First-principles data

* OH-terminated amorphous SiO2 (4.1 OH nm⁻²), reaction O-[C4H12NSi]* + MoCl5 → O-MoCl4* + [C4H12NSi]Cl at a full inhibitor layer of bis(dimethylamino)dimethylsilane (bound by SiMe2(NMe2)2 + H* → SiC4H12N* + C2H7N; 2.1 per nm²), 1.45 nm² cell: r2SCAN+rVV10 (remark: one patch of a glass that a learned potential made; the slab has a lower form) reacting Si-Cl distance at the transition state 2.20 Å, reacting Mo-O distance at the transition state 2.37 Å, reacting Si-O distance at the transition state 2.06 Å, reacting Mo-Cl distance at the transition state 2.46 Å